Calculated properties

HSE06@PBE gives monoclinic lutetium niobate (P2/c) a theoretical minimum direct energy gap of 5.632 eV. PBE0@PBE gives LaAgSTe (P21/c) (-1.6% biaxial strain in the (010) plane) a theoretical minimum direct energy gap of 2.074 eV. HSE06@PBE gives trigonal AsGe2SbTe5 (P3m1) (-0.8% uniaxial strain along [1-100]) (remark: doubtful: the step to a band edge, which was taken from another method's bands, may not hold here) a theoretical minimum direct energy gap of 0.403 eV. HSE06 predicts that a freestanding sheet of Ge2S5SbSc (+1.5% biaxial strain in its plane) has a theoretical minimum direct energy gap of 1.184 eV.